Simulation summary

HSE06-D3//r2SCAN+rVV10 gives TaCl5 adsorbed on silanol-terminated α-cristobalite SiO2(101), 4.9 single (non-geminal) silanols per nm² (molecular adsorption, coverage 0.61 nm⁻²) (remark: the same calculation in r2SCAN+rVV10 missed its lab check) an adsorption energy, negative when adsorption is favourable of -1.23 eV.
r2SCAN+rVV10 gives an O atom (bonded to 3 Mo of the surface) of reacted CO2 (split into O (on Mo) and CO (on Mo)) on clean Mo(110) (surface coverage 0.89 nm⁻²) (remark: other products may be lower) a shortest O–Mo_surf bond distance of 2.03 Å, a d_max(O–Mo_surf) of 2.04 Å and a height relative to the topmost heavy atom of the surface before adsorption of 1.2 Å.
rev-vdW-DF2 predicts that bilayer InSe (parallel, AbbA BccB → AbbA CaaC sliding) (out-of-plane pressure of 8 GPa, stacking labeled bottom to top, anions in uppercase) (remark: the same calculation in r2SCAN+rVV10 missed its lab check; sensitive to the choice of valence shells) has a shear domain wall width (Frenkel-Kontorova model) of 1.40 nm.
HISS gives Te_O in monoclinic hafnia [P2_1/c] (O site type: 3 × Hf at mean 2.08 Å, spin polarization 0 μB at q = 0 and 1 μB at q = -1) a configuration-coordinate difference ΔQ between the q = 0 and q = -1 equilibrium geometries of 2.69 amu^½ Å and a maximum displacement of any atom between the q = 0 and q = -1 geometries of 0.19 Å.